Calculated properties

[CCSD(T)//ωB97X-D3(BJ)] the gas-phase dissociative electron attachment e⁻ + HI → I⁻ + H (remark: not checked against measurements): thermochemical threshold energy at 0 K = 0.02 eV
[PBE0-D3(BJ)//ωB97X-D3(BJ)] gas-phase ion-pair formation e⁻ + MoCpH(CO) → MoCp(CO)⁺ + H⁻ + e⁻ (remark: not checked against measurements): thermochemical threshold energy at 0 K = 8.42 eV
[B2GP-PLYP-D3(BJ)//ωB97X-D3(BJ)] the gas-phase dissociative electron attachment e⁻ + BH2(tBu) → BH(tBu) + H⁻ (remark: not checked against measurements): thermochemical threshold energy at 0 K = 3.87 eV
[r²SCAN-D4//ωB97X-D3(BJ)] the gas-phase dissociative ionization e⁻ + Hf(NMe2)2(NEtMe) → Hf(NMe2)(NEtMe) + NMe2⁺ + 2 e⁻ (remark: not checked against measurements; a ground state's spin is unsure; the ion is taken intact, though it has a lower isomer): thermochemical threshold energy at 0 K = 12.67 eV
[r²SCAN-D4//ωB97X-D3(BJ)] gas-phase dissociative electron attachment e⁻ + MoO2Cl2(NMe3) → MoOCl2(NMe3)⁻ + O (remark: not checked against measurements): thermochemical threshold energy at 0 K = 5.15 eV
[ωB97M-V//ωB97X-D3(BJ)] gas-phase ion-pair formation e⁻ + Mo(NtBu)2Cl → Mo(NtBu)2⁺ + Cl⁻ + e⁻ (remark: not checked against measurements): thermochemical threshold energy at 0 K = 7.43 eV
[r²SCAN-D4//ωB97X-D3(BJ)] gas-phase dissociative electron attachment e⁻ + Al(iPr)Cl2 → Al(iPr)Cl + Cl⁻ (remark: not checked against measurements): thermochemical threshold energy at 0 K = 1.41 eV
[B2GP-PLYP-D3(BJ)//ωB97X-D3(BJ)] reaction Hf(NCO)(g) + e⁻ → Hf⁺(g) + NCO⁻(g) + e⁻ (remark: not checked against measurements; an atom's spin-orbit lowering may be too small): thermochemical threshold energy at 0 K = 8.32 eV
[ωB97M-V//ωB97X-D3(BJ)] gas-phase dissociative ionization e⁻ + AlCl3(py) → AlCl2(py)⁺ + Cl + 2 e⁻, py: pyridine (remark: not checked against measurements): thermochemical threshold energy at 0 K = 10.82 eV
[r²SCAN-D4//ωB97X-D3(BJ)] gas-phase ion-pair formation e⁻ + InMe2(OH2) → InMe(OH2)⁺ + CH3⁻ + e⁻ (remark: not checked against measurements): thermochemical threshold energy at 0 K = 7.90 eV
[CCSD(T)//ωB97X-D3(BJ)] electron-attachment-induced cleavage of vapor-phase SnH(OH)3 into neutral Sn(OH)3 and the atomic hydrogen anion (remark: not checked against measurements): thermochemical threshold energy at 0 K = 2.38 eV
[CCSD(T)//ωB97X-D3(BJ)] OH⁺ + Ca + 2e⁻ fragmentation channel of gas-phase Ca(OH) under electron ionization (remark: not checked against measurements): thermochemical threshold energy at 0 K = 16.98 eV
[B2GP-PLYP-D3(BJ)//ωB97X-D3(BJ)] gas-phase negative-ion formation process RuBr + e⁻ → Br⁻ + Ru (remark: not checked against measurements; includes a large, rough spin-orbit shift; an atom's spin-orbit lowering may be too small): thermochemical threshold energy at 0 K = 0.00 eV
[CCSD(T)//ωB97X-D3(BJ)] gas-phase MgH⁺ production via e⁻ + MgH(OH) → MgH⁺ + OH + 2e⁻ (remark: not checked against measurements): thermochemical threshold energy at 0 K = 11.74 eV
[ωB97M-V//ωB97X-D3(BJ)] dissociative (e,2e) reaction of gas-phase SiHClBrI leading to neutral SiClBrI and the H⁺ ion (remark: not checked against measurements): thermochemical threshold energy at 0 K = 17.18 eV
[r²SCAN-D4//ωB97X-D3(BJ)] the gas-phase dissociative ionization e⁻ + Mg(OAc) → Mg + OAc⁺ (rearranged) + 2 e⁻ (remark: not checked against measurements): thermochemical threshold energy at 0 K = 11.59 eV